Ga5AlAs5Sb (Pm), Pb substituting for Al, 1 in 4 / r2SCAN meta-GGA / lattice parameter a: 7.087 Å / unit cell dimension b: 4.087 Å / length of lattice vector c: 10.03 Å / ⟨dNN⟩ (dopant site, 4-fold coordination): 2.768 Å / change in cell volume per atom: 1.999 %
CoCuO3 (R-3) / r2SCAN meta-GGA / lattice parameter a: 4.832 Å / length of lattice vector c: 13.29 Å
In2S2Se (I41md) / HSE06 hybrid DFT / lattice parameter a: 7.430 Å / length of lattice vector c: 11.49 Å
BaCu2SnSe4 (Ama2), substitutional vanadium impurity at the tin site, 1 in 4 / r2SCAN meta-GGA / lattice parameter a: 10.99 Å / unit cell dimension b: 11.37 Å / length of lattice vector c: 6.736 Å / ⟨dNN⟩ (dopant site, 4-fold coordination): 2.391 Å / change in cell volume per atom: -1.494 %